DFT results

Formula  Symmetry  System  Functional  Result
AgZr3  No. 187  -  PET-OMat-S (machine-learned potential)  E_f 0.0 eV atom⁻¹
InGa2AlAs4  Amm2  -3% uniaxial strain along [100], other dimensions held  DFT-LDA  strain energy 8.909 meV atom⁻¹; uniaxial stress (tension positive) -4.155 GPa
In7As4Sb3  R3m  -  PET-OMat-S+D3(BJ) (machine-learned potential)  Voigt–Reuss–Hill shear modulus 19.32 GPa; Young's modulus E in the Hill approximation 50.98 GPa; second-order elastic constant C11 77.69 GPa; second-order elastic constant C12 34.49 GPa; second-order elastic constant C13 28.20 GPa; second-order elastic constant C33 86.25 GPa
Ca4TeO3  No. 221  -  LAK  calculated E_gap 2.8 eV